Calculated properties

* Al4Ag3InCo2 (space group #38): HISS calculated band gap 0.00 eV
* Co2BO3F (space group #167): DFT (PBEsol) (remark: not the ground state) formation energy -1.43 eV per atom
* Lu3Sc3Al2N (space group Fmm2): HSE06 hybrid DFT volume 21.1 Å³ per atom
* AuNaC2 (space group #123), +2% biaxial strain parallel to (001): SCAN+rVV10 energy relative to the unstrained cell 3.124 meV/atom, mean in-plane stress, positive in tension 1.293 GPa
* MoCs2I3Br3 (space group #164), -1% biaxial strain parallel to (0001): r2SCAN meta-GGA strain normal to the (0001) plane 0.436 %
* BaLaFeTaO6 (space group I-4): r²SCAN-L (remark: doubtful: the run may have ended in a false, metastable or unconverged electronic or spin state) density of states within about 0.2 eV of the Fermi level 0.415 states/eV per atom, largest spin moment on one atom 3.594 μB
* ZnRhSi2 (space group Pmmn): HSE06 hybrid DFT calculated band gap 0.00 eV
* Ba2PdSe (space group R-3m): HSE06 hybrid DFT volume 35.9 Å³ per atom